According to r2SCAN shifted to the HSE06 gap, monoclinic AuPt<sub>2</sub>S<sub>4</sub> in No. 10 has a refractive index in the long-wavelength limit of 3.81, an optical dielectric constant of 14.5, an optical constant n at 589 nm of 4.68, a long-wavelength refractive-index anisotropy of 0.276, a birefringence (λ = 589 nm) of 0.332 and a photon energy at which the direct absorption coefficient reaches 1 μm⁻¹ of 1.49 eV.
At the r2SCAN shifted to the HSE06 gap level, monoclinic InP<sub>3</sub>O<sub>9</sub> in No. 9 shows a refractive index in the long-wavelength limit of 1.58, an optical dielectric constant of 2.50, an optical constant n at 589 nm of 1.59, a long-wavelength refractive-index anisotropy of 0.011, a birefringence (λ = 589 nm) of 0.012 and an Abbe number V<sub>d</sub> of 77.
At the r2SCAN+rVV10 shifted to the HSE06 gap level, monoclinic C<sub>2</sub>H<sub>8</sub>N<sub>10</sub>O<sub>4</sub> in No. 14 shows a refractive index in the long-wavelength limit of 1.78, an optical dielectric constant of 3.18, an optical constant n at 589 nm of 1.82, a long-wavelength refractive-index anisotropy of 0.267, a birefringence (λ = 589 nm) of 0.285 and an Abbe number V<sub>d</sub> of 27.
At the r2SCAN+rVV10 shifted to the HSE06 gap level, triclinic Rb<sub>2</sub>SiTe<sub>2</sub>S in No. 2 shows a refractive index in the long-wavelength limit of 2.08, an optical dielectric constant of 4.32, an optical constant n at 589 nm of 2.19, a long-wavelength refractive-index anisotropy of 0.254, a birefringence (λ = 589 nm) of 0.340 and a photon energy at which the direct absorption coefficient reaches 1 μm⁻¹ of 3.13 eV.